Within HISS, a (110) slab of PdZn8 (I4/mmm) (11.5 Å thick film) is found to have a calculated band gap of 0.00 eV.

Within DFT-LDA, an Ag substitutional on Ni (Ag_Ni) (site 1 of 5) in Pt2PdNi5 (R3m) (20% Ag doping) is found to have a mean density of states in a window of roughly ±0.4 eV centred on E_F of 1.363 states/eV per atom, a DOS spin polarization near E_F of -53.78 %, a total spin moment m_s of the cell of 3.298 Bohr magnetons and a maximum spin magnetic moment on a single atom of 0.758 Bohr magnetons.